First-principles data

Formula; Space group; Case; Theory; Result
rhombohedral Ga3Al2As3Sb2; R3m; -; PET-OMat-S (machine-learned potential); V/N 26 Å^3/atom
tetragonal GeSi5N8; I-4; neutral missing nitrogen atom (next to 1 Ge and 2 Si), 28-atom cell; DFT (LDA); "net magnetic moment of the simulation cell (spin only) 0.997 μB; maximum site-projected spin moment 0.155 μB"